Computed values

Crystal & Symmetry & System & Method & Remark & Result \\
\hline
monoclinic AsSeBr & P21/m & on the lattice of AsSeCl & HSE06+D3(BJ) & - & lowest zone-center optical phonon frequency (negative if imaginary) 69.73 cm^-1 \\
rhombohedral ordered In0.2Ga0.8Sb & R3m & at 3 GPa & r²SCAN & - & lowest zone-center optical phonon frequency (negative if imaginary) 28.40 cm^-1 \\
Ge2S3 & R-3 & +2% uniaxial strain along [0001] & r²SCAN+rVV10 & - & lowest zone-center optical phonon frequency (negative if imaginary) 88.24 cm^-1 \\
orthorhombic Hf2TiZr6Ag3 & Cmmm & - & SevenNet-l3i5 (machine-learned potential) & - & lowest zone-center optical phonon frequency (negative if imaginary) 70.04 cm^-1 \\
trigonal CsKNaSb & P-3m1 & -3% uniaxial strain along [11-20] & PBEsol & - & lowest zone-center optical phonon frequency (negative if imaginary) 35.38 cm^-1 \\
trigonal LaCu2InO4 & P-3m1 & -1.5% biaxial strain in the (0001) plane & r²SCAN & - & lowest zone-center optical phonon frequency (negative if imaginary) 30.85 cm^-1 \\
tetragonal LaMo2Ga2C & P4/mmm & on the lattice of LaMo2Si2C & HSE12s & - & lowest zone-center optical phonon frequency (negative if imaginary) 140.7 cm^-1 \\
NaBa4AuC2O10 & I-42m & at 12 GPa & PBEsol & - & lowest zone-center optical phonon frequency (negative if imaginary) 33.20 cm^-1; average high-frequency dielectric constant 3.919; static refractive index n(0) averaged over directions 1.980; birefringence Δn (ne − no) -0.018 \\
Cu3Sn4 & C2/m & +3.38% shear strain between [100] and [010] & PET-OMat-S (machine-learned potential) & - & lowest zone-center optical phonon frequency (negative if imaginary) 47.44 cm^-1 \\
tetragonal MgGa2SiSb4 & I-42m & - & PET-OMat-S+D3(BJ) (machine-learned potential) & - & lowest zone-center optical phonon frequency (negative if imaginary) 50.47 cm^-1 \\
cubic MnPd7 & Fm-3m & - & MACE-MPA-0 (machine-learned potential) & not the ground state & lowest zone-center optical phonon frequency (negative if imaginary) 73.70 cm^-1 \\
trigonal BaCa2Br6 & P-31m & +2.4% uniaxial strain along [0001] & PBEsol & - & lowest zone-center optical phonon frequency (negative if imaginary) 23.72 cm^-1 \\
tetragonal ZnGa2SnN4 & I-4 & - & LDA & - & lowest zone-center optical phonon frequency (negative if imaginary) 161.8 cm^-1 \\
ZnSnF6 & R-3 & - & HSE06 & - & lowest zone-center optical phonon frequency (negative if imaginary) 80.73 cm^-1 \\
rhombohedral Nb2AlC & R3m & - & SevenNet-0 (machine-learned potential) & - & lowest zone-center optical phonon frequency (negative if imaginary) 133.7 cm^-1 \\
hexagonal MoNiSn & P63/mmc & - & PBEsol & - & lowest zone-center optical phonon frequency (negative if imaginary) 89.55 cm^-1; phonon-limited in-plane resistivity ρab at 300 K 40.80 μΩ-cm; phonon-limited resistivity along the c axis at 300 K 40.93 μΩ-cm; total EPC strength λ 0.520; mean free path of electrons at 300 K 2.632 nm \\